r²SCAN shifted to the HSE06 gap gives SrNd2Al2O7 (I4/mmm) a refractive index at long wavelengths of 1.94, an electronic permittivity of 3.78, a refractive index at 589 nm of 1.97, a birefringence at long wavelengths of 0.031, a birefringence at 589 nm of 0.032 and a Abbe number of 50.

r²SCAN+rVV10 shifted to the HSE06 gap predicts that Ba6AuP3 (P21/m) has a refractive index at long wavelengths of 4.91, an electronic permittivity of 24.1, a refractive index at 589 nm of 3.01, a birefringence at long wavelengths of 2.106, a birefringence at 589 nm of 0.603 and an onset of direct absorption at 1 per μm of 0.31 eV.

r²SCAN+U shifted to the HSE06 gap predicts that orthorhombic TiF3 (No. 65) has a refractive index at long wavelengths of 1.49, an electronic permittivity of 2.22, a refractive index at 589 nm of 1.52, a birefringence at long wavelengths of 0.016, a birefringence at 589 nm of 0.030 and an onset of direct absorption at 1 per μm of 2.88 eV.

r²SCAN+rVV10 shifted to the HSE06 gap predicts that orthorhombic C4H6AgN3O5 (No. 62) has a refractive index at long wavelengths of 1.69, an electronic permittivity of 2.85, a refractive index at 589 nm of 1.71, a birefringence at long wavelengths of 0.158, a birefringence at 589 nm of 0.171 and a Abbe number of 42.

r²SCAN shifted to the HSE06 gap predicts that orthorhombic Sr3WO5Cl2 (No. 63) has a refractive index at long wavelengths of 1.83, an electronic permittivity of 3.34, a refractive index at 589 nm of 1.86, a birefringence at long wavelengths of 0.031, a birefringence at 589 nm of 0.036 and a Abbe number of 41.

r²SCAN+rVV10 shifted to the HSE06 gap gives trigonal TlErSnCl6 (No. 149) a refractive index at long wavelengths of 1.90, an electronic permittivity of 3.62, a refractive index at 589 nm of 1.96, a birefringence at long wavelengths of 0.054, a birefringence at 589 nm of 0.061 and a Abbe number of 21.

r²SCAN+rVV10 shifted to the HSE06 gap predicts that rhombohedral TlScSeS (No. 160) has a refractive index at long wavelengths of 2.85, an electronic permittivity of 8.12, a refractive index at 589 nm of 3.16, a birefringence at long wavelengths of 0.159, a birefringence at 589 nm of 0.208 and an onset of direct absorption at 1 per μm of 2.93 eV.

r²SCAN shifted to the HSE06 gap predicts that cubic Pr2O3 (No. 206) (remark: 4f levels left out) has a refractive index at long wavelengths of 1.95, an electronic permittivity of 3.81, a refractive index at 589 nm of 1.99, a Abbe number of 36, an onset of direct absorption at 1 per μm of 5.12 eV and a calculated onset above band gap of 0.08 eV.

r²SCAN shifted to the HSE06 gap predicts that tetragonal Ac3O4I (No. 123) has a refractive index at long wavelengths of 2.02, an electronic permittivity of 4.08, a refractive index at 589 nm of 2.07, a birefringence at long wavelengths of 0.056, a birefringence at 589 nm of 0.065 and a Abbe number of 30.

r²SCAN+U shifted to the HSE06 gap predicts that Rb3Pb2NiF9 (P-3m1) has a refractive index at long wavelengths of 1.62, an electronic permittivity of 2.62, a refractive index at 589 nm of 1.64, a birefringence at long wavelengths of 0.004, a birefringence at 589 nm of 0.004 and a Abbe number of 36.

r²SCAN shifted to the HSE06 gap gives monoclinic Cu3Zn3(AsO4)4 (No. 14) a refractive index at long wavelengths of 1.83, an electronic permittivity of 3.35, a refractive index at 589 nm of 1.87, a birefringence at long wavelengths of 0.099, a birefringence at 589 nm of 0.113 and a Abbe number of 31.

r²SCAN+U shifted to the HSE06 gap predicts that monoclinic Mn2ZrO6 (No. 12) has a refractive index at long wavelengths of 2.48, an electronic permittivity of 6.14, a refractive index at 589 nm of 2.68, a birefringence at long wavelengths of 0.187, a birefringence at 589 nm of 0.372 and an onset of direct absorption at 1 per μm of 2.58 eV.

r²SCAN shifted to the HSE06 gap gives cubic Cs3(NH3)4F3 (No. 220) a refractive index at long wavelengths of 1.53, an electronic permittivity of 2.34, a refractive index at 589 nm of 1.54, a Abbe number of 68, an onset of direct absorption at 1 per μm of 6.77 eV and a calculated onset above band gap of 0.09 eV.

r²SCAN shifted to the HSE06 gap predicts that orthorhombic KCu2TaS4 (No. 40) has a refractive index at long wavelengths of 2.29, an electronic permittivity of 5.22, a refractive index at 589 nm of 2.43, a birefringence at long wavelengths of 0.110, a birefringence at 589 nm of 0.129 and a Abbe number of 11.

r²SCAN shifted to the HSE06 gap predicts that monoclinic Pa2N3H (No. 12) has a refractive index at long wavelengths of 2.95, an electronic permittivity of 8.71, a refractive index at 589 nm of 3.23, a birefringence at long wavelengths of 0.036, a birefringence at 589 nm of 0.057 and an onset of direct absorption at 1 per μm of 2.77 eV.

r²SCAN+U shifted to the HSE06 gap predicts that monoclinic CsK2VF6 (No. 14) has a refractive index at long wavelengths of 1.45, an electronic permittivity of 2.10, a refractive index at 589 nm of 1.46, a birefringence at long wavelengths of 0.007, a birefringence at 589 nm of 0.007 and a Abbe number of 82.

r²SCAN+rVV10 shifted to the HSE06 gap gives orthorhombic BaSeS3 (No. 62) a refractive index at long wavelengths of 2.48, an electronic permittivity of 6.13, a refractive index at 589 nm of 2.69, a birefringence at long wavelengths of 0.321, a birefringence at 589 nm of 0.426 and an onset of direct absorption at 1 per μm of 2.59 eV.

r²SCAN+rVV10 shifted to the HSE06 gap predicts that CaCd2Br6 (C2/m) has a refractive index at long wavelengths of 1.92, an electronic permittivity of 3.68, a refractive index at 589 nm of 1.97, a birefringence at long wavelengths of 0.033, a birefringence at 589 nm of 0.035 and a Abbe number of 27.

r²SCAN shifted to the HSE06 gap predicts that Hf2Pd2InBi (I-42d) has a refractive index at long wavelengths of 4.48, an electronic permittivity of 20.1, a refractive index at 589 nm of 4.94, a birefringence at long wavelengths of 0.038, a birefringence at 589 nm of 0.390 and an onset of direct absorption at 1 per μm of 0.97 eV.

r²SCAN shifted to the HSE06 gap gives Tl6UO12 (R-3) a refractive index at long wavelengths of 2.40, an electronic permittivity of 5.75, a refractive index at 589 nm of 2.57, a birefringence at long wavelengths of 0.021, a birefringence at 589 nm of 0.142 and an onset of direct absorption at 1 per μm of 1.63 eV.

r²SCAN+U shifted to the HSE06 gap gives TmFeO3 (P63cm) a refractive index at long wavelengths of 2.07, an electronic permittivity of 4.27, a refractive index at 589 nm of 2.15, a birefringence at long wavelengths of 0.082, a birefringence at 589 nm of 0.090 and a Abbe number of 15.

r²SCAN+rVV10 shifted to the HSE06 gap predicts that K2SrMgBr6 (P21/c) has a refractive index at long wavelengths of 1.74, an electronic permittivity of 3.02, a refractive index at 589 nm of 1.77, a birefringence at long wavelengths of 0.004, a birefringence at 589 nm of 0.004 and a Abbe number of 36.

r²SCAN shifted to the HSE06 gap with spin–orbit coupling predicts that monoclinic K2Pb2TeS2 (No. 12) has a refractive index at long wavelengths of 2.71, an electronic permittivity of 7.33, a refractive index at 589 nm of 2.67, a birefringence at long wavelengths of 1.076, a birefringence at 589 nm of 1.199 and an onset of direct absorption at 1 per μm of 1.20 eV.

r²SCAN+U shifted to the HSE06 gap gives NiAs2O4 (P42/mbc) a refractive index at long wavelengths of 2.00, an electronic permittivity of 3.98, a refractive index at 589 nm of 2.05, a birefringence at long wavelengths of 0.084, a birefringence at 589 nm of 0.093 and a Abbe number of 26.

r²SCAN+rVV10 shifted to the HSE06 gap gives monoclinic CsSrZnCl5 (No. 15) a refractive index at long wavelengths of 1.62, an electronic permittivity of 2.61, a refractive index at 589 nm of 1.64, a birefringence at long wavelengths of 0.016, a birefringence at 589 nm of 0.017 and a Abbe number of 47.

r²SCAN+U shifted to the HSE06 gap predicts that LaCeAl2O6 (P4/mmm) has a refractive index at long wavelengths of 2.00, an electronic permittivity of 4.01, a refractive index at 589 nm of 2.03, a birefringence at long wavelengths of 0.000, a birefringence at 589 nm of 0.000 and a Abbe number of 49.

r²SCAN+rVV10 shifted to the HSE06 gap predicts that Na3AgPu2Se6 (C2/m) has a refractive index at long wavelengths of 3.08, an electronic permittivity of 9.51, a refractive index at 589 nm of 2.30, a birefringence at long wavelengths of 0.850, a birefringence at 589 nm of 0.409 and an onset of direct absorption at 1 per μm of 1.00 eV.

r²SCAN+rVV10 shifted to the HSE06 gap predicts that triclinic Sc(NO3)3·5H2O (No. 2) has a refractive index at long wavelengths of 1.59, an electronic permittivity of 2.51, a refractive index at 589 nm of 1.60, a birefringence at long wavelengths of 0.170, a birefringence at 589 nm of 0.179 and a Abbe number of 44.

r²SCAN+rVV10 shifted to the HSE06 gap gives BaSeCl (Immm) a refractive index at long wavelengths of 1.97, an electronic permittivity of 3.90, a refractive index at 589 nm of 2.04, a birefringence at long wavelengths of 0.204, a birefringence at 589 nm of 0.249 and an onset of direct absorption at 1 per μm of 4.43 eV.

r²SCAN+U shifted to the HSE06 gap gives Ba3Ti2VO9 (C2/m) a refractive index at long wavelengths of 2.28, an electronic permittivity of 5.20, a refractive index at 589 nm of 2.38, a birefringence at long wavelengths of 0.042, a birefringence at 589 nm of 0.048 and an onset of direct absorption at 1 per μm of 3.49 eV.

r²SCAN shifted to the HSE06 gap gives K2Zn(NH2)4 (P21/c) a refractive index at long wavelengths of 1.63, an electronic permittivity of 2.67, a refractive index at 589 nm of 1.66, a birefringence at long wavelengths of 0.032, a birefringence at 589 nm of 0.043 and a Abbe number of 31.

r²SCAN+rVV10 shifted to the HSE06 gap predicts that triclinic C3H11N6O3PS2 (No. 2) has a refractive index at long wavelengths of 1.76, an electronic permittivity of 3.10, a refractive index at 589 nm of 1.79, a birefringence at long wavelengths of 0.159, a birefringence at 589 nm of 0.166 and a Abbe number of 34.